Simulation summary

| crystal | symmetry | case | theory | remark | result |
|---|---|---|---|---|---|
| Li2PtTeSe5 | P-1 | no spin | r2SCAN | - | E<sub>f</sub> -0.59 eV atom⁻¹ |
| Y<sub>2</sub>Mn<sub>2</sub>Te<sub>5</sub> | R-3m | - | r2SCAN+rVV10 | - | mass density 5.24 g/cm³; decomposition energy ΔE<sub>d</sub> (compound minus competing phases) 54 meV per atom; cohesion energy 4.26 eV atom⁻¹ |
| aluminum orthophosphate (211) surface | I4<sub>1</sub> | - | r2SCAN | may be polar | γ<sub>surf</sub> 0.67 J/m2 |
| CaMgCu<sub>2</sub>As<sub>2</sub> | P-3m1 | - | r2SCAN | - | mass density 5.24 g/cm³; decomposition energy ΔE<sub>d</sub> (compound minus competing phases) 43 meV per atom; cohesion energy 3.57 eV atom⁻¹ |